Simulation summary

orthorhombic CaCu$_{2}$Pt$_{3}$ (Cmmm) by GGA-PBE (remark: doubtful: it includes the strain energy of another functional's geometry) -> energy of mixing from CaCu5 and CaPt5 in the P6/mmm structure -86.72 meV/atom